Simulation summary

According to the Boltzmann equation for a metal (r2SCAN, scaled by Ziman's formula, with PBEsol's spin-orbit correction), TaCrB2 (Amm2) (spin-orbit: if heavy) has a r2SCAN Ziman electron-phonon resistivity at 77 K, SOC-corrected where applicable of 2.93 micro-ohm cm.

According to r2SCAN+rVV10, Hg2CdZnSe4 (I-4) has a formation energy from the elements of -0.5 eV per atom.

According to HSE06, Na2 Nb6 O24 Ti1 Tl12 (C2/m, #12) has a theoretical direct gap E_g^dir of 3.32 eV, a theoretical fundamental gap including spin–orbit effects of 3.23 eV, a crystal density of 5.93 g/cm^3 and an E_hull (compound itself excluded from the hull) of 32 meV per atom.

At the r2SCAN+rVV10 level, an As2 Cs1 In1 Zn1(001) slab (Pnma, #62) (remark: perhaps lowered by a distortion) shows a specific surface energy of 0.5 J/m².

At the PBEsol level, Mo1 Ni1 Tc6 (P-6m2, #187) shows a formation energy from the elements of 0.0 eV per atom.

At the strained cells' stresses (r2SCAN) level, Au3 Cu1 Si2 Te8 Zn2 (P2, #3) shows a longitudinal modulus used as AMSET input of 15 GPa.

According to r2SCAN+rVV10, the (01-12) surface of In2Sn (P-3m1) has a work function φ of 4.0 eV.

At the r2SCAN+rVV10 level, Bi1 Sb1 Tl1 (P-6m2, #187) shows a net magnetization of 0.0 Bohr magnetons per atom.